Relaxed structures from a DFT study of an adlayer of atomic Si on Rh(100)

They can include metastable forms and reference structures, such as a clean host or a free molecule. Learned potentials proposed many of the starting structures, and made any amorphous part.

A slab (Rh80Si22), relaxed in rev-vdW-DF2 with the first 48 atoms held:
102
Lattice="10.7803 0 0 0 10.7803 0 0 0 25" pbc="T T F"
Rh 0 0 6
Rh 2.695 0 6
Rh 5.39 0 6
Rh 8.085 0 6
Rh 0 2.695 6
Rh 2.695 2.695 6
Rh 5.39 2.695 6
Rh 8.085 2.695 6
Rh 0 5.39 6
Rh 2.695 5.39 6
Rh 5.39 5.39 6
Rh 8.085 5.39 6
Rh 0 8.085 6
Rh 2.695 8.085 6
Rh 5.39 8.085 6
Rh 8.085 8.085 6
Rh 1.347 1.347 7.906
Rh 4.043 1.347 7.906
Rh 6.738 1.347 7.906
Rh 9.433 1.347 7.906
Rh 1.347 4.043 7.906
Rh 4.043 4.043 7.906
Rh 6.738 4.043 7.906
Rh 9.433 4.043 7.906
Rh 1.347 6.738 7.906
Rh 4.043 6.738 7.906
Rh 6.738 6.738 7.906
Rh 9.433 6.738 7.906
Rh 1.347 9.433 7.906
Rh 4.043 9.433 7.906
Rh 6.738 9.433 7.906
Rh 9.433 9.433 7.906
Rh 0 0 9.811
Rh 2.695 0 9.811
Rh 5.39 0 9.811
Rh 8.085 0 9.811
Rh 0 2.695 9.811
Rh 2.695 2.695 9.811
Rh 5.39 2.695 9.811
Rh 8.085 2.695 9.811
Rh 0 5.39 9.811
Rh 2.695 5.39 9.811
Rh 5.39 5.39 9.811
Rh 8.085 5.39 9.811
Rh 0 8.085 9.811
Rh 2.695 8.085 9.811
Rh 5.39 8.085 9.811
Rh 8.085 8.085 9.811
Rh 1.339 1.366 11.706
Rh 4.032 1.37 11.685
Rh 6.739 1.371 11.675
Rh 9.45 1.367 11.697
Rh 1.335 4.031 11.714
Rh 4.044 4.027 11.699
Rh 6.73 4.024 11.699
Rh 9.446 4.033 11.708
Rh 1.334 6.75 11.708
Rh 4.046 6.752 11.695
Rh 6.735 6.754 11.701
Rh 9.444 6.751 11.715
Rh 1.339 9.419 11.699
Rh 4.035 9.416 11.679
Rh 6.739 9.407 11.677
Rh 9.446 9.408 11.704
Rh 2.718 0.005 13.641
Rh 5.385 0.011 13.561
Rh 2.713 5.398 13.603
Rh 5.378 5.381 13.64
Rh 8.067 5.386 13.605
Rh 8.08 10.772 13.577
Rh -0.001 10.778 13.724
Rh 2.703 2.706 13.823
Rh 8.074 2.719 13.781
Rh 0.011 5.377 13.801
Rh 2.714 8.083 13.777
Rh 5.371 2.735 13.89
Rh 10.779 2.708 13.874
Rh 0.003 8.074 13.88
Rh 5.369 8.071 13.861
Rh 8.074 8.068 13.861
Si 6.74 1.294 15.134
Si 4.055 1.28 15.242
Si 9.364 1.264 15.204
Si 1.416 9.52 15.238
Si 4.063 9.507 15.232
Si 6.716 9.517 15.159
Si 1.383 1.282 15.279
Si 1.473 4.132 15.305
Si 9.326 4.078 15.333
Si 6.676 6.584 15.264
Si 9.41 6.611 15.255
Si 1.464 6.686 15.294
Si 9.41 9.511 15.279
Si 6.766 4.093 15.414
Si 4.051 4.152 15.415
Si 4.033 6.646 15.389
Si 0.114 2.759 16.777
Si 8.053 7.674 16.891
Si 0.367 8.16 16.881
Si 6.685 0.057 17.118
Si 4.154 0.002 17.308
Si 9.206 0.076 17.362

A slab (Rh80Si22), relaxed in rev-vdW-DF2 with the first 48 atoms held:
102
Lattice="10.7803 0 0 0 10.7803 0 0 0 25" pbc="T T F"
Rh 0 0 6
Rh 2.695 0 6
Rh 5.39 0 6
Rh 8.085 0 6
Rh 0 2.695 6
Rh 2.695 2.695 6
Rh 5.39 2.695 6
Rh 8.085 2.695 6
Rh 0 5.39 6
Rh 2.695 5.39 6
Rh 5.39 5.39 6
Rh 8.085 5.39 6
Rh 0 8.085 6
Rh 2.695 8.085 6
Rh 5.39 8.085 6
Rh 8.085 8.085 6
Rh 1.347 1.347 7.906
Rh 4.043 1.347 7.906
Rh 6.738 1.347 7.906
Rh 9.433 1.347 7.906
Rh 1.347 4.043 7.906
Rh 4.043 4.043 7.906
Rh 6.738 4.043 7.906
Rh 9.433 4.043 7.906
Rh 1.347 6.738 7.906
Rh 4.043 6.738 7.906
Rh 6.738 6.738 7.906
Rh 9.433 6.738 7.906
Rh 1.347 9.433 7.906
Rh 4.043 9.433 7.906
Rh 6.738 9.433 7.906
Rh 9.433 9.433 7.906
Rh 0 0 9.811
Rh 2.695 0 9.811
Rh 5.39 0 9.811
Rh 8.085 0 9.811
Rh 0 2.695 9.811
Rh 2.695 2.695 9.811
Rh 5.39 2.695 9.811
Rh 8.085 2.695 9.811
Rh 0 5.39 9.811
Rh 2.695 5.39 9.811
Rh 5.39 5.39 9.811
Rh 8.085 5.39 9.811
Rh 0 8.085 9.811
Rh 2.695 8.085 9.811
Rh 5.39 8.085 9.811
Rh 8.085 8.085 9.811
Rh 1.331 1.37 11.692
Rh 4.045 1.369 11.674
Rh 6.751 1.364 11.689
Rh 9.433 1.365 11.711
Rh 1.337 4.03 11.699
Rh 4.04 4.024 11.693
Rh 6.744 4.032 11.703
Rh 9.432 4.035 11.714
Rh 6.745 6.75 11.712
Rh 1.341 6.754 11.697
Rh 4.045 6.755 11.698
Rh 9.427 6.751 11.711
Rh 1.336 9.417 11.685
Rh 4.048 9.407 11.677
Rh 6.751 9.408 11.702
Rh 9.429 9.421 11.707
Rh 5.397 0.006 13.585
Rh 2.689 5.388 13.581
Rh 5.365 5.372 13.631
Rh 2.696 10.775 13.556
Rh 0.016 0.012 13.698
Rh 0.027 5.392 13.703
Rh 8.072 5.393 13.72
Rh 8.073 10.779 13.696
Rh 2.695 2.728 13.85
Rh 5.393 2.719 13.775
Rh 8.066 2.701 13.826
Rh 0.02 8.085 13.778
Rh 2.677 8.062 13.831
Rh 0.007 2.71 13.858
Rh 5.378 8.065 13.876
Rh 8.079 8.083 13.899
Si 4.059 1.295 15.126
Si 4.017 9.514 15.148
Si 1.409 1.258 15.227
Si 6.708 1.314 15.248
Si 9.373 4.122 15.245
Si 1.374 9.482 15.248
Si 9.497 9.525 15.249
Si 9.399 1.294 15.288
Si 1.424 4.151 15.343
Si 3.957 6.573 15.263
Si 6.707 6.58 15.259
Si 9.529 6.693 15.269
Si 6.7 9.529 15.274
Si 4.067 4.084 15.4
Si 6.665 4.059 15.415
Si 1.36 6.667 15.415
Si 10.649 2.812 16.793
Si 5.343 7.678 16.865
Si 8.453 8.137 16.882
Si 4.047 0.05 17.108
Si 6.561 0.099 17.338
Si 1.534 10.747 17.328

A slab (Rh80Si22), relaxed in rev-vdW-DF2 with the first 48 atoms held:
102
Lattice="10.7803 0 0 0 10.7803 0 0 0 25" pbc="T T F"
Rh 0 0 6
Rh 2.695 0 6
Rh 5.39 0 6
Rh 8.085 0 6
Rh 0 2.695 6
Rh 2.695 2.695 6
Rh 5.39 2.695 6
Rh 8.085 2.695 6
Rh 0 5.39 6
Rh 2.695 5.39 6
Rh 5.39 5.39 6
Rh 8.085 5.39 6
Rh 0 8.085 6
Rh 2.695 8.085 6
Rh 5.39 8.085 6
Rh 8.085 8.085 6
Rh 1.347 1.347 7.906
Rh 4.043 1.347 7.906
Rh 6.738 1.347 7.906
Rh 9.433 1.347 7.906
Rh 1.347 4.043 7.906
Rh 4.043 4.043 7.906
Rh 6.738 4.043 7.906
Rh 9.433 4.043 7.906
Rh 1.347 6.738 7.906
Rh 4.043 6.738 7.906
Rh 6.738 6.738 7.906
Rh 9.433 6.738 7.906
Rh 1.347 9.433 7.906
Rh 4.043 9.433 7.906
Rh 6.738 9.433 7.906
Rh 9.433 9.433 7.906
Rh 0 0 9.811
Rh 2.695 0 9.811
Rh 5.39 0 9.811
Rh 8.085 0 9.811
Rh 0 2.695 9.811
Rh 2.695 2.695 9.811
Rh 5.39 2.695 9.811
Rh 8.085 2.695 9.811
Rh 0 5.39 9.811
Rh 2.695 5.39 9.811
Rh 5.39 5.39 9.811
Rh 8.085 5.39 9.811
Rh 0 8.085 9.811
Rh 2.695 8.085 9.811
Rh 5.39 8.085 9.811
Rh 8.085 8.085 9.811
Rh 1.348 1.371 11.687
Rh 4.029 1.368 11.68
Rh 6.751 1.368 11.68
Rh 9.431 1.371 11.687
Rh 1.362 4.031 11.725
Rh 4.025 4.032 11.703
Rh 6.755 4.032 11.704
Rh 9.418 4.031 11.725
Rh 1.362 6.749 11.725
Rh 4.025 6.748 11.704
Rh 6.755 6.748 11.704
Rh 9.418 6.75 11.725
Rh 1.348 9.409 11.687
Rh 4.029 9.412 11.68
Rh 6.751 9.412 11.68
Rh 9.431 9.409 11.687
Rh -0.001 0 13.614
Rh 2.69 -0.001 13.614
Rh 5.389 -0.001 13.581
Rh 8.089 0 13.617
Rh 0 5.39 13.573
Rh 5.39 5.39 13.581
Rh 5.39 2.684 13.714
Rh 5.39 8.096 13.714
Rh -0.001 2.716 13.812
Rh 2.694 5.39 13.836
Rh 8.086 5.39 13.837
Rh -0.001 8.065 13.813
Rh 2.676 2.719 13.941
Rh 8.103 2.719 13.943
Rh 2.676 8.06 13.944
Rh 8.103 8.061 13.944
Si 1.329 1.277 15.219
Si 4.066 1.282 15.183
Si 6.712 1.281 15.185
Si 9.451 1.277 15.221
Si 1.329 9.504 15.22
Si 4.066 9.499 15.185
Si 6.712 9.499 15.186
Si 9.451 9.503 15.222
Si 4.125 4.071 15.268
Si 6.654 4.072 15.27
Si 4.127 6.707 15.27
Si 6.655 6.707 15.269
Si 1.248 4.143 15.429
Si 9.533 4.143 15.431
Si 1.247 6.636 15.429
Si 9.533 6.637 15.429
Si 1.366 0.002 17.248
Si 4.071 0.002 17.2
Si 6.708 0 17.203
Si 9.422 0.001 17.251
Si 5.385 4.14 17.293
Si 5.394 6.638 17.293

A slab (Rh80Si25), relaxed in rev-vdW-DF2 with the first 48 atoms held:
105
Lattice="10.7803 0 0 0 10.7803 0 0 0 25" pbc="T T F"
Rh 0 0 6
Rh 2.695 0 6
Rh 5.39 0 6
Rh 8.085 0 6
Rh 0 2.695 6
Rh 2.695 2.695 6
Rh 5.39 2.695 6
Rh 8.085 2.695 6
Rh 0 5.39 6
Rh 2.695 5.39 6
Rh 5.39 5.39 6
Rh 8.085 5.39 6
Rh 0 8.085 6
Rh 2.695 8.085 6
Rh 5.39 8.085 6
Rh 8.085 8.085 6
Rh 1.347 1.347 7.906
Rh 4.043 1.347 7.906
Rh 6.738 1.347 7.906
Rh 9.433 1.347 7.906
Rh 1.347 4.043 7.906
Rh 4.043 4.043 7.906
Rh 6.738 4.043 7.906
Rh 9.433 4.043 7.906
Rh 1.347 6.738 7.906
Rh 4.043 6.738 7.906
Rh 6.738 6.738 7.906
Rh 9.433 6.738 7.906
Rh 1.347 9.433 7.906
Rh 4.043 9.433 7.906
Rh 6.738 9.433 7.906
Rh 9.433 9.433 7.906
Rh 0 0 9.811
Rh 2.695 0 9.811
Rh 5.39 0 9.811
Rh 8.085 0 9.811
Rh 0 2.695 9.811
Rh 2.695 2.695 9.811
Rh 5.39 2.695 9.811
Rh 8.085 2.695 9.811
Rh 0 5.39 9.811
Rh 2.695 5.39 9.811
Rh 5.39 5.39 9.811
Rh 8.085 5.39 9.811
Rh 0 8.085 9.811
Rh 2.695 8.085 9.811
Rh 5.39 8.085 9.811
Rh 8.085 8.085 9.811
Rh 1.35 1.346 11.693
Rh 9.434 1.334 11.69
Rh 4.014 1.357 11.682
Rh 6.753 1.352 11.674
Rh 1.377 4.051 11.718
Rh 4.021 4.051 11.712
Rh 6.76 4.063 11.705
Rh 9.427 4.052 11.716
Rh 1.362 6.727 11.713
Rh 4.021 6.728 11.71
Rh 6.746 6.724 11.711
Rh 9.417 6.72 11.717
Rh 1.346 9.433 11.697
Rh 4.029 9.431 11.682
Rh 6.748 9.434 11.688
Rh 9.43 9.438 11.704
Rh 0.023 2.691 13.537
Rh 5.388 2.711 13.528
Rh 5.372 8.083 13.621
Rh 10.776 8.087 13.576
Rh 2.661 10.765 13.612
Rh 8.087 0.003 13.701
Rh 5.382 0.061 13.672
Rh 8.101 2.659 13.79
Rh 2.703 5.343 13.847
Rh 0.048 5.383 13.796
Rh 5.369 5.389 13.768
Rh 8.102 8.093 13.804
Rh 10.757 0.005 13.886
Rh 8.102 5.376 13.941
Rh 2.657 8.04 13.886
Rh 2.706 2.621 14.013
Si 6.668 9.445 15.107
Si 4.037 9.479 15.088
Si 6.673 3.978 15.211
Si 9.516 3.973 15.233
Si 6.691 6.78 15.25
Si 4.18 1.323 15.322
Si 6.726 1.392 15.284
Si 9.497 1.431 15.318
Si 4.13 6.782 15.344
Si 9.5 6.783 15.255
Si 1.326 9.427 15.291
Si 1.327 1.278 15.423
Si 1.259 3.938 15.37
Si 4.138 3.98 15.368
Si 1.276 6.777 15.376
Si 9.422 9.391 15.366
Si 2.659 5.341 16.805
Si 8.017 -0.001 16.901
Si 10.529 2.834 17.112
Si 5.64 2.91 17.076
Si 10.575 7.922 17.087
Si 3.942 10.553 17.152
Si 5.654 6.933 17.374
Si 6.062 9.387 17.428
Si 1.502 10.574 17.428

A slab (Rh80Si25), relaxed in rev-vdW-DF2 with the first 48 atoms held:
105
Lattice="10.7803 0 0 0 10.7803 0 0 0 25" pbc="T T F"
Rh 0 0 6
Rh 2.695 0 6
Rh 5.39 0 6
Rh 8.085 0 6
Rh 0 2.695 6
Rh 2.695 2.695 6
Rh 5.39 2.695 6
Rh 8.085 2.695 6
Rh 0 5.39 6
Rh 2.695 5.39 6
Rh 5.39 5.39 6
Rh 8.085 5.39 6
Rh 0 8.085 6
Rh 2.695 8.085 6
Rh 5.39 8.085 6
Rh 8.085 8.085 6
Rh 1.347 1.347 7.906
Rh 4.043 1.347 7.906
Rh 6.738 1.347 7.906
Rh 9.433 1.347 7.906
Rh 1.347 4.043 7.906
Rh 4.043 4.043 7.906
Rh 6.738 4.043 7.906
Rh 9.433 4.043 7.906
Rh 1.347 6.738 7.906
Rh 4.043 6.738 7.906
Rh 6.738 6.738 7.906
Rh 9.433 6.738 7.906
Rh 1.347 9.433 7.906
Rh 4.043 9.433 7.906
Rh 6.738 9.433 7.906
Rh 9.433 9.433 7.906
Rh 0 0 9.811
Rh 2.695 0 9.811
Rh 5.39 0 9.811
Rh 8.085 0 9.811
Rh 0 2.695 9.811
Rh 2.695 2.695 9.811
Rh 5.39 2.695 9.811
Rh 8.085 2.695 9.811
Rh 0 5.39 9.811
Rh 2.695 5.39 9.811
Rh 5.39 5.39 9.811
Rh 8.085 5.39 9.811
Rh 0 8.085 9.811
Rh 2.695 8.085 9.811
Rh 5.39 8.085 9.811
Rh 8.085 8.085 9.811
Rh 1.337 1.346 11.66
Rh 4.041 1.353 11.665
Rh 6.757 1.361 11.7
Rh 9.416 1.361 11.694
Rh 6.767 4.045 11.714
Rh 1.352 4.059 11.693
Rh 4.048 4.054 11.691
Rh 9.416 4.051 11.722
Rh 1.368 6.743 11.722
Rh 6.754 6.743 11.719
Rh 9.412 6.731 11.732
Rh 4.029 6.753 11.71
Rh 1.351 9.407 11.677
Rh 4.035 9.405 11.675
Rh 6.754 9.418 11.697
Rh 9.411 9.425 11.697
Rh 5.417 5.415 13.645
Rh 10.75 8.094 13.609
Rh 2.688 10.711 13.603
Rh 5.383 10.763 13.596
Rh 10.77 10.755 13.642
Rh 2.691 2.692 13.689
Rh 5.413 2.698 13.725
Rh 10.764 2.689 13.696
Rh 0.023 5.429 13.72
Rh 5.327 8.11 13.723
Rh 8.09 0.004 13.756
Rh 2.735 5.425 13.832
Rh 8.097 2.712 13.936
Rh 8.07 8.127 13.918
Rh 8.106 5.451 13.989
Rh 2.602 8.074 14.112
Si 4.031 1.311 15.039
Si 1.372 1.303 15.064
Si 1.343 4.006 15.147
Si 6.69 1.295 15.245
Si 9.487 1.277 15.246
Si 4.064 4.006 15.188
Si 6.658 4.063 15.263
Si 9.512 4.083 15.267
Si 4.143 6.719 15.313
Si 6.656 6.812 15.295
Si 1.205 9.52 15.314
Si 4.042 9.54 15.34
Si 6.639 9.53 15.276
Si 9.574 6.847 15.422
Si 9.481 9.425 15.382
Si 1.233 6.605 15.49
Si 1.446 0.288 17.167
Si 6.492 0.12 17.34
Si 3.928 0.67 17.269
Si 10.543 3.41 17.272
Si 5.541 4.581 17.29
Si 5.421 6.972 17.343
Si 1.681 4.777 17.39
Si 3.622 3.243 17.47
Si 9.886 1.096 17.611

A slab (Rh80Si25), relaxed in rev-vdW-DF2 with the first 48 atoms held:
105
Lattice="10.7803 0 0 0 10.7803 0 0 0 25" pbc="T T F"
Rh 0 0 6
Rh 2.695 0 6
Rh 5.39 0 6
Rh 8.085 0 6
Rh 0 2.695 6
Rh 2.695 2.695 6
Rh 5.39 2.695 6
Rh 8.085 2.695 6
Rh 0 5.39 6
Rh 2.695 5.39 6
Rh 5.39 5.39 6
Rh 8.085 5.39 6
Rh 0 8.085 6
Rh 2.695 8.085 6
Rh 5.39 8.085 6
Rh 8.085 8.085 6
Rh 1.347 1.347 7.906
Rh 4.043 1.347 7.906
Rh 6.738 1.347 7.906
Rh 9.433 1.347 7.906
Rh 1.347 4.043 7.906
Rh 4.043 4.043 7.906
Rh 6.738 4.043 7.906
Rh 9.433 4.043 7.906
Rh 1.347 6.738 7.906
Rh 4.043 6.738 7.906
Rh 6.738 6.738 7.906
Rh 9.433 6.738 7.906
Rh 1.347 9.433 7.906
Rh 4.043 9.433 7.906
Rh 6.738 9.433 7.906
Rh 9.433 9.433 7.906
Rh 0 0 9.811
Rh 2.695 0 9.811
Rh 5.39 0 9.811
Rh 8.085 0 9.811
Rh 0 2.695 9.811
Rh 2.695 2.695 9.811
Rh 5.39 2.695 9.811
Rh 8.085 2.695 9.811
Rh 0 5.39 9.811
Rh 2.695 5.39 9.811
Rh 5.39 5.39 9.811
Rh 8.085 5.39 9.811
Rh 0 8.085 9.811
Rh 2.695 8.085 9.811
Rh 5.39 8.085 9.811
Rh 8.085 8.085 9.811
Rh 1.355 1.37 11.724
Rh 4.022 1.365 11.716
Rh 6.722 1.361 11.68
Rh 9.44 1.357 11.673
Rh 1.364 4.013 11.727
Rh 4.028 4.033 11.698
Rh 6.742 4.036 11.678
Rh 9.449 4.022 11.692
Rh 4.028 6.747 11.698
Rh 6.742 6.745 11.678
Rh 1.364 6.767 11.727
Rh 9.449 6.758 11.692
Rh 1.355 9.41 11.724
Rh 4.022 9.415 11.715
Rh 6.722 9.42 11.68
Rh 9.44 9.424 11.673
Rh 0.001 -0.001 13.629
Rh 8.073 0 13.622
Rh 0.033 5.39 13.559
Rh 5.39 5.39 13.64
Rh 2.664 -0.001 13.699
Rh 5.331 0 13.683
Rh 8.113 2.7 13.72
Rh 2.693 5.39 13.701
Rh 8.163 5.39 13.679
Rh 8.112 8.081 13.719
Rh 5.351 2.71 13.752
Rh 5.35 8.07 13.751
Rh 0.013 2.741 13.954
Rh 0.012 8.038 13.954
Rh 2.696 2.688 14.079
Rh 2.694 8.09 14.079
Si 6.733 1.329 15.096
Si 6.759 4.073 15.098
Si 6.759 6.708 15.097
Si 6.732 9.452 15.097
Si 9.406 1.296 15.157
Si 9.405 9.483 15.158
Si 1.314 1.246 15.328
Si 4.08 4.134 15.296
Si 4.08 6.646 15.296
Si 1.313 9.533 15.328
Si 4.125 1.254 15.412
Si 9.413 4.136 15.383
Si 1.289 4.193 15.431
Si 1.288 6.588 15.434
Si 9.411 6.643 15.381
Si 4.122 9.526 15.414
Si 9.54 0.002 17.121
Si 5.866 1.903 17.286
Si 7.745 3.492 17.259
Si 7.739 7.285 17.255
Si 5.862 8.873 17.29
Si 4.016 5.391 17.363
Si 1.255 10.779 17.407
Si 6.425 5.386 17.491
Si 7.161 10.777 17.593

A slab (Rh80Si25), relaxed in rev-vdW-DF2 with the first 48 atoms held:
105
Lattice="10.7803 0 0 0 10.7803 0 0 0 25" pbc="T T F"
Rh 0 0 6
Rh 2.695 0 6
Rh 5.39 0 6
Rh 8.085 0 6
Rh 0 2.695 6
Rh 2.695 2.695 6
Rh 5.39 2.695 6
Rh 8.085 2.695 6
Rh 0 5.39 6
Rh 2.695 5.39 6
Rh 5.39 5.39 6
Rh 8.085 5.39 6
Rh 0 8.085 6
Rh 2.695 8.085 6
Rh 5.39 8.085 6
Rh 8.085 8.085 6
Rh 1.347 1.347 7.906
Rh 4.043 1.347 7.906
Rh 6.738 1.347 7.906
Rh 9.433 1.347 7.906
Rh 1.347 4.043 7.906
Rh 4.043 4.043 7.906
Rh 6.738 4.043 7.906
Rh 9.433 4.043 7.906
Rh 1.347 6.738 7.906
Rh 4.043 6.738 7.906
Rh 6.738 6.738 7.906
Rh 9.433 6.738 7.906
Rh 1.347 9.433 7.906
Rh 4.043 9.433 7.906
Rh 6.738 9.433 7.906
Rh 9.433 9.433 7.906
Rh 0 0 9.811
Rh 2.695 0 9.811
Rh 5.39 0 9.811
Rh 8.085 0 9.811
Rh 0 2.695 9.811
Rh 2.695 2.695 9.811
Rh 5.39 2.695 9.811
Rh 8.085 2.695 9.811
Rh 0 5.39 9.811
Rh 2.695 5.39 9.811
Rh 5.39 5.39 9.811
Rh 8.085 5.39 9.811
Rh 0 8.085 9.811
Rh 2.695 8.085 9.811
Rh 5.39 8.085 9.811
Rh 8.085 8.085 9.811
Rh 1.363 1.337 11.69
Rh 4.042 1.345 11.703
Rh 6.729 1.349 11.694
Rh 9.427 1.33 11.679
Rh 1.361 4.044 11.678
Rh 4.039 4.035 11.701
Rh 6.734 4.043 11.691
Rh 9.428 4.054 11.689
Rh 4.041 6.738 11.685
Rh 6.752 6.744 11.698
Rh 1.353 6.764 11.721
Rh 9.414 6.761 11.71
Rh 1.361 9.426 11.711
Rh 4.031 9.444 11.712
Rh 6.745 9.425 11.693
Rh 9.43 9.397 11.727
Rh 0.005 5.411 13.602
Rh 5.378 0.009 13.719
Rh 0.023 2.676 13.687
Rh 2.674 2.686 13.721
Rh 8.071 2.687 13.704
Rh 2.665 5.438 13.732
Rh 5.385 5.4 13.694
Rh 5.419 8.097 13.65
Rh 0.029 10.744 13.65
Rh 8.068 10.735 13.695
Rh 5.376 2.689 13.803
Rh 8.084 5.425 13.768
Rh 0.032 8.055 13.826
Rh 2.71 8.111 13.753
Rh 2.707 0.012 13.882
Rh 8.154 8.09 14.098
Si 9.435 1.339 15.061
Si 9.47 4.028 15.08
Si 1.319 4.15 15.12
Si 6.752 1.315 15.215
Si 6.75 4.041 15.205
Si 3.999 4.096 15.151
Si 6.65 6.714 15.232
Si 3.97 6.759 15.169
Si 1.294 1.324 15.251
Si 9.647 6.587 15.322
Si 1.364 9.298 15.349
Si 4.078 9.438 15.271
Si 6.646 9.444 15.264
Si 9.546 9.588 15.343
Si 4.023 1.448 15.37
Si 5.277 6.952 17.147
Si 9.431 0.448 17.186
Si 3.55 3.189 17.311
Si 9.615 4.904 17.262
Si 5.377 9.475 17.337
Si 1.031 3.612 17.396
Si 7.475 3.667 17.489
Si 0.969 1.179 17.605
Si 7.118 1.219 17.573
Si 5.378 4.634 17.779

A slab (Rh80Si26), relaxed in rev-vdW-DF2 with the first 48 atoms held:
106
Lattice="10.7803 0 0 0 10.7803 0 0 0 25" pbc="T T F"
Rh 0 0 6
Rh 2.695 0 6
Rh 5.39 0 6
Rh 8.085 0 6
Rh 0 2.695 6
Rh 2.695 2.695 6
Rh 5.39 2.695 6
Rh 8.085 2.695 6
Rh 0 5.39 6
Rh 2.695 5.39 6
Rh 5.39 5.39 6
Rh 8.085 5.39 6
Rh 0 8.085 6
Rh 2.695 8.085 6
Rh 5.39 8.085 6
Rh 8.085 8.085 6
Rh 1.347 1.347 7.906
Rh 4.043 1.347 7.906
Rh 6.738 1.347 7.906
Rh 9.433 1.347 7.906
Rh 1.347 4.043 7.906
Rh 4.043 4.043 7.906
Rh 6.738 4.043 7.906
Rh 9.433 4.043 7.906
Rh 1.347 6.738 7.906
Rh 4.043 6.738 7.906
Rh 6.738 6.738 7.906
Rh 9.433 6.738 7.906
Rh 1.347 9.433 7.906
Rh 4.043 9.433 7.906
Rh 6.738 9.433 7.906
Rh 9.433 9.433 7.906
Rh 0 0 9.811
Rh 2.695 0 9.811
Rh 5.39 0 9.811
Rh 8.085 0 9.811
Rh 0 2.695 9.811
Rh 2.695 2.695 9.811
Rh 5.39 2.695 9.811
Rh 8.085 2.695 9.811
Rh 0 5.39 9.811
Rh 2.695 5.39 9.811
Rh 5.39 5.39 9.811
Rh 8.085 5.39 9.811
Rh 0 8.085 9.811
Rh 2.695 8.085 9.811
Rh 5.39 8.085 9.811
Rh 8.085 8.085 9.811
Rh 6.747 1.345 11.675
Rh 1.337 1.361 11.695
Rh 4.039 1.359 11.667
Rh 9.448 1.351 11.695
Rh 1.338 4.039 11.717
Rh 4.027 4.045 11.692
Rh 6.732 4.049 11.677
Rh 9.446 4.047 11.704
Rh 1.331 6.743 11.733
Rh 4.04 6.742 11.697
Rh 6.75 6.741 11.701
Rh 9.452 6.763 11.734
Rh 1.323 9.41 11.705
Rh 4.042 9.417 11.671
Rh 6.753 9.413 11.69
Rh 9.441 9.413 11.706
Rh 2.693 0.003 13.605
Rh 5.362 2.708 13.685
Rh 8.089 2.717 13.694
Rh 2.667 5.392 13.7
Rh 5.351 5.392 13.747
Rh 8.118 5.397 13.689
Rh 10.775 5.383 13.748
Rh 2.698 8.082 13.739
Rh 5.416 8.085 13.732
Rh 0.006 10.741 13.72
Rh 5.389 10.748 13.652
Rh 8.102 10.767 13.683
Rh 2.667 2.726 13.802
Rh 10.767 2.709 13.874
Rh 8.144 8.12 13.853
Rh 0.045 8.023 14.082
Si 4.045 1.309 15.101
Si 6.715 1.366 15.072
Si 6.735 4.048 15.135
Si 6.744 6.709 15.139
Si 1.35 1.31 15.2
Si 9.373 1.328 15.194
Si 3.963 6.714 15.245
Si 4.039 9.455 15.19
Si 4.041 4.032 15.29
Si 9.407 4.069 15.332
Si 1.467 9.505 15.263
Si 6.751 9.532 15.296
Si 1.344 4.117 15.415
Si 9.305 6.655 15.447
Si 9.496 9.501 15.399
Si 1.403 6.604 15.522
Si 5.211 8.046 16.848
Si 1.611 0.11 17.234
Si 6.551 0.455 17.195
Si 4.173 1.243 17.423
Si 6.753 4.315 17.436
Si 7.401 6.706 17.408
Si 8.851 1.228 17.494
Si 9.066 3.636 17.719
Si 4.342 3.738 17.66
Si 10.082 9.97 17.777
